Calculated properties

| Formula | Case | Method | Remark | Core-level Cu 2p3/2 binding energy (from the Fermi level, calibrated to one measured line) [eV] | Core-level Cu 2p3/2 binding-energy shift (relative to the substrate's own line) [eV] |
|---|---|---|---|---|---|
| bare Cu(111) | surface Cu atom (bonded to 9 Cu, and to La of the adsorbate; level with the adsorbate-free surface's top heavy atom) beside intact adsorbed LaCp3, coverage 1.14 per nm² | PBEsol ΔSCF on r2SCAN+rVV10 geometries | its lab check passed, but had no case like this; at best metastable, as a reacted form is lower | 932.70 | -0.11 |